DFT results

solid Ti(C7H7)(C5H5) (C7H7 has SMILES C1=CC=C[CH-]C=C1), molecular crystal, space group Pnma, 4 formula units per primitive cell, hypothetical packing copied from the Zr analogue
functional: r2SCAN-D4//rev-vdW-DF2
remark: the same calculation in rev-vdW-DF2 missed its lab check on differences between like compounds; melting and decomposition are ignored; this method overstates metal-organics' vapor pressures, on average over tenfold
log10 vapour pressure (Pa) at 25 °C: -0.3
log10 vapour pressure (Pa) at 75 °C: 1.9
log10 vapour pressure (Pa) at 125 °C: 3.4
log10 vapour pressure (Pa) at 175 °C: 4.7
temperature at which the vapour pressure of the solid reaches 1 Torr: 356 K

otherwise clean Si(001)-2×1, with one P atom just under the site, reaction PH2* → PH* + H* (decomposition of an adsorbed fragment; the group's H moves to a surface Si atom that is two bonds from its site, and its P atom bonds to a surface Si atom that is two bonds from its site) at the two atoms of one dimer (Si-PH2 and Si-H), 2.36 nm² cell
functional: HSE06-D3(BJ)//r2SCAN+rVV10
remark: r2SCAN+rVV10 missed its lab check on barriers; a bare dimer is flat rather than buckled in some state
activation barrier: 0.87 eV
reverse activation energy: 0.90 eV

S-doped InP (F-43m, 6.25% of P sites substituted, 1.2×10²¹ cm⁻³), periodically repeated neutral impurity, at the pure host's r2SCAN+rVV10 lattice constants, SOC not included
functional: TASK on r2SCAN geometries
remark: not checked against measurements
free electrons per dopant: 1

one Ti atom on a free-standing trigonal-prismatic (1H) WS2 monolayer with two adjacent S top-bottom pairs missing, at its adsorption site
functional: r2SCAN+rVV10
remark: this method missed its lab check
perpendicular distance from the mid-plane of the sheet: 1.81 angstrom

SiHN(CH3)2_ads → SiN(CH3)2_ads + H_ads on silicon-terminated CoSi2(111)
functional: rev-vdW-DF2
remark: not checked against measurements
ΔE of reaction with adsorbates at infinite separation: 0.03 eV

gas-phase dissociative electron attachment e⁻ + MoCp2Me2 → MoCpMe2⁻ + Cp
functional: B2GP-PLYP-D3(BJ)//ωB97X-D3(BJ)
remark: not checked against measurements; a ground state's spin is unsure
thermochemical threshold at 0 K: 3.36 eV

amorphous Si3N4 with 4.3 NH2 and 4.3 NH per nm², reaction [C2H4S2]H* + MoO2Cl2 → [C2H4S2]MoO2Cl* + HCl at a full inhibitor layer of 1,2-ethanedithiol (bound by ethanedithiol + NH2* → C2H5S2* + NH3; 3.4 per nm²), 1.16 nm² cell, gas at 10 Pa
functional: transition-state theory on rev-vdW-DF2//r2SCAN+rVV10
remark: not checked against measurements; its edge-sharing tetrahedra may be unusually reactive; one patch of a glass that a learned potential made; the reference layer relaxed to a lower form; the slab has a lower form; with estimated vibrations
log10 of net reaction events per site per second at 250 °C, disregarding competing reactions: -3.9
log10 of net reaction events per site per second at 400 °C, disregarding competing reactions: -3.2
log10 of net reaction events per site per second at 550 °C, disregarding competing reactions: -2.7

tetragonal (P42/nmc) HfO2 with Ca on 3.12% of the cation sites and Nb on 6.25% of the cation sites, stress-free, one quasi-random Hf29Nb2CaO64 cell
functional: r2SCAN+rVV10
remark: not checked against measurements; the tetragonal cell is distorted, and is tetragonal only on average
average high-frequency dielectric constant ε_∞: 4.84